Calculated properties

Crystal, Symmetry, Case, Theory, Remark, Result
amorphous HfO2/amorphous In2O3 heterostructure, -, added N atom (bonded to 2 In at 2.05 to 2.08 Å and 2 Hf at 2.08 to 2.16 Å; 0.2 Å into the amorphous In2O3 from the interface) at an O vacancy with 2 N in place of 2 O beside it (charge +5; spin moment 1 μB; 0.7 Å into the amorphous In2O3 from the interface) in a stack, r2SCAN ΔSCF on HSE06 geometries, atoms' shifts narrowly missed their lab check; one small model of the interface; the mean of any spin-split line; includes a wider rearrangement of the stack; an unsure alignment; atoms move off their sites; the defect has rebonded away from its first site, "core-level N 1s binding energy (from the valence band maximum of amorphous In2O3, calibrated to one measured line) 394.17 eV"
rutile (TiO2), -, "Pt_Ti center, charge -2, atom: Pt with 6 O at 2.02 to 2.05 Å, part of the defect", r²SCAN, the ground state's spin is unsure, Bader charge of Pt (ground state) 1.44 e
amorphous oxide of In and Zn in the atomic ratio 1:3, -, "O atom (bonded to 3 In and 1 Zn; 2.75 Å from the defect) at an O vacancy holding one H (charge +1; as H on metal; the missing O was bonded to 1 In and 3 Zn; nearest metals Zn at 1.8 Å, Zn at 2.0 Å, In at 2.4 Å, Zn at 2.5 Å and Zn at 3.0 Å)", HSE06 on r2SCAN geometries, such values missed their lab check; a learned potential made the glass, quadrupole coupling C_Q of ¹⁷O -2.74 MHz
amorphous oxide of In and Zn in the atomic ratio 2:1, -, "In atom (bonded to 5 O; 3.20 Å from the defect) at an O vacancy holding one H (charge +1; as H on metal; the missing O was bonded to 3 In; nearest metals In at 2.0 Å, In at 2.3 Å, In at 2.4 Å, In at 3.1 Å and In at 3.2 Å)", LAK on r2SCAN geometries, "such values missed their lab check, which had only other elements; a learned potential made the glass; the structure isn't a minimum in HSE06", quadrupole coupling C_Q of ¹¹⁵In 354 MHz
α-Al2O3, -, "Zr_Al–Zn_Al center, charge +1, spin 1/2, about C1 symmetry, nucleus: Zr with 6 O at 1.96 to 2.19 Å, part of the defect, 4.28 Å from the atom with the most spin", PBEsol on HSE06 geometries, the isotropic part lacks core polarization, axial ⁹¹Zr hyperfine coupling b (A∥ = a + 2b) -0.79 MHz
interstitial H near the orthorhombic HfO2(100)/amorphous Al2O3 interface, -, "depth of 0.2 Å in amorphous Al2O3 from interface 1, 1 O neighbor(s) in charge state +1, 2 Al neighbor(s) in charge state -1", HSE, "one site in one model; the H stays a proton, with its electrons on the stack's own atoms", "net spin moment (charge state 0) 1 μB; length of the H atom's shortest bond, to O (charge state 0) 0.992 Å; intrinsic atomic orbital (IAO) charge of the H atom (charge state 0) 0.38 e; largest Hirshfeld spin of one atom, on Hf (charge state 0) 0.34 μB"
fluorite CaF2, -, "H_i–V_F center, defect charge 0, local symmetry Td", r²SCAN, the H fills the vacancy, mean distance from H to 4 Ca neighbours (for the defect's H) 2.356 Å; net spin moment 0 μB
Ir_Ti in Ti(0001) (site depth 4.5 Å), -, -, RPBE on rescaled rev-vdW-DF2 geometries, "the same calculation in rev-vdW-DF2 missed its lab check on pure metals; magnetic, but relaxed without spin", "substitution energy (Ir taken from solid Ir, Ti returned to solid Ti) -1.35 eV"
amorphous In-Ga-Zn-O (In:Ga:Zn = 2:1:2), -, "O atom (bonded to 1 In, 1 Ga and 2 Zn at 1.90 to 2.46 Å), defect-free, melt-quenched sample 7", r²SCAN, such values missed their lab check; a learned potential made the glass, quadrupole coupling C_Q of ¹⁷O 4.59 MHz; field-gradient asymmetry η 0.22
rupture of the Si–N linkage upon H2PO4⁻ attack on Si(NH2)F2–NHSiH3 (a molecular model of silicon nitride) in aqueous media, -, "explicit solvation by 3 further H2O, 1 mol dm⁻³ etchant, associative mechanism as an alternative to the lowest route found", LC-ωPBE-D3(BJ)/SMD//B3LYP-D4, this method missed its lab check; the vibrations don't confirm a saddle; ωB97M-V's Si-N barriers are far below those from measured etch rates, Gibbs energy barrier at 25 °C (largest rise from the reactants or any minimum reached first) 37.6 kJ/mol
amorphous oxide of Ga and Zn in the atomic ratio 5:1, -, "Ga atom (neighbours O at 1.83, 1.86 and 2.02 Å; H at 1.95 Å; nearest metal Ga at 2.59 Å; 1.85 Å from the defect) with the most spin in its sphere at an O vacancy holding one H (charge 0; as H on metal; the missing O was bonded to 3 Ga; nearest metals Ga at 1.8 Å, Ga at 1.9 Å, Ga at 2.5 Å, Ga at 3.0 Å and Zn at 3.0 Å)", HSE06 on r2SCAN geometries, a learned potential made the glass; this form is never the stable one in HSE06, net s spin on the atom (in its PAW sphere) 0.083 electrons; net p spin on the atom (in its PAW sphere) 0.104 electrons; net d spin on the atom (in its PAW sphere) 0.014 electrons
low quartz (SiO2), -, "V_Si–P_Si center, total magnetic moment 1 μB for q = 0 and 0 μB for q = -1, metastable configuration at q = -1", HSE, such values missed their lab check, "relaxation energy (charge 0, from the geometry of charge -1) 2.03 eV; relaxation energy (charge -1, from the geometry of charge 0) 2.36 eV"
the reaction NH3* + Br* → NH2* + HBr* on Si/Ti-terminated C54-TiSi2(131) (axes a < b < c), -, -, harmonic transition-state theory on rev-vdW-DF2, this method missed its lab check on barriers, "log10 of the forward rate constant in s⁻¹ (200 °C, per site at unit coverages) -10.0; log10 of the forward rate constant in s⁻¹ (300 °C, per site at unit coverages) -6.2; log10 of the forward rate constant in s⁻¹ (400 °C, per site at unit coverages) -3.6; log10 of the backward rate constant in s⁻¹ (300 °C, per site at unit coverages) 8.9"
clean β-Si3N4(0001) surface, -, "Co atom (bonded to 7 C, and to Si of the surface) of intact adsorbed CoCp(CO)2, coverage = 0.67/nm2", HSE06 ΔSCF on r2SCAN+rVV10 geometries, "not checked against measurements; the surface is metastable, as it has a lower form; less sure for a transition metal in a compound", core-level Co 2p3/2 binding-energy shift (relative to Co bonded to 7 C in gaseous CoCp(CO)2) -0.30 eV
unpassivated clean InP(110) surface, -, "neutral Bi atom on P's site, 1.47 nm² slab cell", ωB97M-V//r2SCAN+rVV10, r2SCAN+rVV10 missed its lab check, segregation energy from the sixth atomic layer to the top atomic layer (negative if favourable) -1.05 eV; segregation energy from the sixth atomic layer to the second atomic layer (negative if favourable) -0.11 eV; segregation energy from the sixth atomic layer to the third atomic layer (negative if favourable) -0.17 eV; segregation energy from the sixth atomic layer to the fourth atomic layer (negative if favourable) -0.02 eV
4H-SiC, P63mc, "Al_Si–Al_Si center, 4H, q=0, S=1, Si (k) / Si (k) pair, ≈Cs symmetry", DD-PBE0 on HSE06 geometries, such values missed their lab check; the ground state is unsure; probably depends on the cell's size; not corrected for spin contamination; values under 150 MHz may be the supercell's, zero-field splitting D (spin-spin part only) 1330 MHz; size of the zero-field splitting E (spin-spin part only) 92 MHz
monoclinic HfO2, P21/c, "Ti_Hf–Ba_Hf center, charge -1, spin 1/2, about C1 symmetry, nucleus: O with 1 O at 2.04 Å and 3 Hf at 2.11 to 2.23 Å, with the most spin", HSE, this charge is never the stable one, principal ¹⁷O hyperfine value (smallest in size) 22.1 MHz; principal ¹⁷O hyperfine value (middle in size) 23.3 MHz; principal ¹⁷O hyperfine value (largest in size) -269 MHz; core-polarization part of the isotropic ¹⁷O hyperfine coupling 83.6 MHz
gaseous thiophene, -, -, binary-encounter-Bethe (BEB) theory on G0W0 levels//ωB97X-D3(BJ), not checked against measurements, total electron-impact ionization cross section at 10 eV 0.280 Å²; total electron-impact ionization cross section at 12 eV 0.999 Å²; total electron-impact ionization cross section at 15 eV 2.52 Å²; total electron-impact ionization cross section at 20 eV 5.37 Å²; total electron-impact ionization cross section at 30 eV 9.48 Å²; total electron-impact ionization cross section at 50 eV 12.6 Å²
In vacancy near the heterointerface of In0.5Ga0.5As grown pseudomorphically on InP(001), -, "5.1 Å into the In0.5Ga0.5As from interface 1, site bonded to 4 As", HSE, one site in one model; one charge is only metastable; this method missed its lab check, transition level above valence band of In0.5Ga0.5As (-2/-3) 0.58 eV; transition level below conduction band of In0.5Ga0.5As (-2/-3) -0.07 eV; transition level above valence band of InP (-2/-3) 1.05 eV; transition level below conduction band of InP (-2/-3) 0.28 eV
vdW heterojunction of 1L MgBr2 on 1L HfSe2 with antiparallel AbC-BaC stacking order, -, "stacking listed bottom to top, anions in uppercase, layers strained to a common in-plane lattice constant", rev-vdW-DF2, not checked against measurements, valence band maximum relative to the vacuum above -5.672 eV; conduction band minimum relative to the vacuum above -5.064 eV
otherwise uncovered GaP(110), -, "reaction SiH3* → SiH2* + H* (decomposition of an adsorbed fragment; the group's H moves to a surface Ga atom that is two bonds from its site, and its Si atom bonds to a surface P atom that is three or more bonds from its site) at two bonded surface atoms (Ga-SiH3 and P-H), periodic cell with a 1.25 nm² cross section", rev-vdW-DF2//r2SCAN+rVV10, not checked against measurements, "reaction energy -0.07 eV; reaction energy (to the product, at the best site found) -0.21 eV"
cubic SrTiO3, -, "Cd_Ti center, using elemental reference phases for the atomic chemical potentials", r2SCAN with HSE06 band edges, not checked against measurements, formation energy with Fermi level in mid gap 8.81 eV; most stable charge with Fermi level in mid gap -2 e
ferroelectric Pca2_1 HfO2(111) film sandwiched between Ru(0001) electrodes under short-circuit conditions, -, "6 cation planes thick, hcp Ru strained to fit the film, abrupt single-domain model, polarization counted from cubic fluorite, polarized from bottom to top, with one O vacancy just above cation plane 1 from the bottom (by its place in the cubic fluorite), on a site that is threefold in the bulk, one per 45 Å², neutral cell, planes counted from the interface that the polarization points away from", r2SCAN+rVV10, "not checked against measurements; the vacancy moved to another sort of site, and these values are for that one", mean cation Bader charge in cation plane 1 2.49 e; mean cation Bader charge in cation plane 2 2.66 e; mean cation Bader charge in cation plane 3 2.66 e; mean cation Bader charge in cation plane 4 2.66 e; mean cation Bader charge in cation plane 5 2.66 e; mean cation Bader charge in cation plane 6 2.51 e
non-crystalline SiOₓ of composition x = 1.75 (Si40O70 cell), -, "reaction Si-Si + HCl → Si-Cl + H-Si of one molecule with one Si-Si bond, single site chosen for a low-energy TS: bond length 2.35 Å, Si under attack bound to 3 O and 1 Si, departing Si bound to 3 O and 1 Si with angles of 102°, 103° and 132° to that bond", r2SCAN+rVV10, the glass is a bond-switching model, "calculated gap of the cell at Γ (before the molecule comes) 4.66 eV; calculated gap of the cell at Γ (with the molecule beside it, before it reacts) 4.64 eV; calculated gap of the cell at Γ (in the product) 4.70 eV"
ligand loss from adsorbed Mo(N(CH3)2)4 to adsorbed Mo(N(CH3)2)3 plus adsorbed N(CH3)2 on the (321) face of molybdenum precovered with 10.8 O per nm², -, simulation cell of 1.67 nm² in the surface plane, harmonic transition-state theory on rev-vdW-DF2, "this method missed its lab check on clean surfaces' barriers; the barrier may be far too high, as the path may not begin at the reactant's lowest pose; the layer rearranges into a higher form than its reference, and a lower one may exist; may be too fast, as any rise to the separated fragments isn't counted", "log10 of the reaction probability per collision from the gas (300 °C, if the layer doesn't block it) 0.0"
tetragonal ordered In0.5Al0.5P, P-4m2, Nb_Al center, HSE, less sure for a partly filled d or f shell; a charge may not be stable, transition level above valence band (+2/+1) 0.19 eV; transition level below conduction band (+2/+1) 2.07 eV
amorphous oxide of In and Ga in the atomic ratio 1:5, -, "In atom (with a share of the trapped electrons; neighbours O at 2.11, 2.15, 2.17 and 2.32 Å; nearest metal Ga at 2.62 Å; 2.23 Å from the defect) at an O vacancy (charge 0; the missing O was bonded to 2 In and 2 Ga; nearest metals Ga at 1.0 Å, Ga at 2.2 Å, In at 2.2 Å, In at 2.8 Å and Ga at 3.2 Å)", HSE06 ΔSCF on r2SCAN geometries, not checked against measurements; a learned potential made the glass, core-level In 3d binding-energy shift (relative to its element's mean in the defect-free film) -0.65 eV
hydroxylated β-Ga2O3(010) at a terminal OH coverage of 5.8 nm⁻² and a bridging OH coverage of 5.8 nm⁻², -, "surface O atom (bonded to 2 H and Ga; donating 2 H bonds to O; 0.5 Å below the adsorbate-free surface's top heavy atom) beside the adsorbed product of the step O-GaMe2* → O-Ga(CH2)* + CH4 (earlier: GaMe3 binds at O-H and loses Me as CH4), coverage = 0.73/nm2", r2SCAN ΔSCF on r2SCAN+rVV10 geometries, "its lab check passed, but had no case like this; the product may have lower forms", "core-level O 1s binding energy (from the vacuum level of the adsorbate-free surface, calibrated to one measured line) 537.85 eV; core-level O 1s binding-energy shift (relative to the substrate's own line) 2.11 eV; initial-state part of the O 1s shift (relative to the substrate's own line) 0.83 eV; final-state (screening) part of the O 1s shift (relative to the substrate's own line) 1.28 eV"
fcc Rh(111)/N-terminated NaCl-type TaN(111) (7 atomic layers)/fcc Rh(111) stack, -, "bottom layer first, near-coincidence cell with 4, 3 and 4 surface unit cells, strain no more than 0.1%, twist angles between neighbouring crystals' close-packed directions θ1 = 30°, θ2 = 30°, parallel lead orientations (no twin)", PBEsol + Landauer transport, the same calculation in r2SCAN missed its lab check on sharp joins of pure metals; an idealized interface; a layer is distorted or partly rebuilt, specific resistance 15.7 fΩ m²; mean electron reflection probability 97.2 %; Landauer conductance per area 0.06188 ×10¹⁵ S/m²
cubic CdTe, F-43m, "N_Te substitutional defect at a 30° Shockley partial with Te core, dislocation with b = 1/6⟨112⟩ and u = ⟨110⟩ on the (111) slip plane, lowest-energy core found, one defect per 18.5 Å of dislocation", r²SCAN, "not checked against measurements; includes the potential of a charged line, which depends on the cell", "transition level above the bulk valence band (+1/-1, at the core) 0.83 eV"
ZrSi2, Cmcm, "Cl migration by the interstitial mechanism, at rest Cl takes a site of Si and pushes that atom out", r²SCAN, not checked against measurements; reaching this path from the most stable site may cost more, migration barrier for diffusion along [100] (without zero-point energy) 1.14 eV; migration barrier for diffusion along [100] (with zero-point energy) 1.13 eV
wurtzite GaN, P63mc, "Mn on Ga's site next to interstitial F, charge +1, spin 1, about Cs symmetry, nucleus: N with 1 Mn at 1.91 Å and 3 Ga at 1.94 to 2.06 Å, 1.91 Å from the atom with the most spin", HSE, may be spin-contaminated, principal ¹⁴N hyperfine value (smallest in size) 0.42 MHz; principal ¹⁴N hyperfine value (middle in size) 1.43 MHz; principal ¹⁴N hyperfine value (largest in size) -15.1 MHz; core-polarization part of the isotropic ¹⁴N hyperfine coupling 6.08 MHz